Computed values

Crystal & Symmetry & Case & Method & Lowest zone-center optical phonon frequency (negative if imaginary) [cm⁻¹] \\
\hline
MoP & P6$_3$/mmc & (0001) plane strained biaxially by +3% & PBEsol & 173.9 \\
CaTiO3 & R3m & - & MACE-MPA-0 (machine-learned potential) & 31.00 \\
Ag$_2$AsIPb & P3m1 & (0001) plane strained biaxially by -0.75% & PBEsol & 32.66 \\
InS & C2/m & (001) plane strained biaxially by -1% & revPBE+D3(BJ) & 47.84 \\